{"formula": "Se vacancy with added 2 F near the interface of amorphous HfO2 on monolayer WSe2", "case": "1.6 Å from interface 1 in monolayer WSe2", "xc": "TASK", "remark": "one site in one model; one charge is only metastable; the same calculation in HSE06 missed its lab check", "transition level above valence band of monolayer WSe2 (-1/-2) [eV]": 1.76, "transition level above valence band of monolayer WSe2 (-2/-3) [eV]": 1.85, "transition level above valence band of monolayer WSe2 (-3/-4) [eV]": 2.00}